Calculated properties

- Ge7Si3 (Cm), substitutional P impurity at the Ge site (site 1 of 7), 1 in 21: PBEsol cell length a 6.862 Å, lattice parameter b 3.965 Å, lattice constant c 16.27 Å, average bond length at the dopant site (4 nearest neighbors) 2.403 Å, atomic volume change ΔΩ/Ω0 -0.470 %
- GeSi5N8 (I-4): PBEsol cell length a 6.502 Å, lattice constant c 6.548 Å
- Zr3N4 (I-43d): PBEsol cell length a 7.587 Å
- ScTaPd6 (P4/mmm): PBEsol cell length a 3.919 Å, lattice constant c 7.869 Å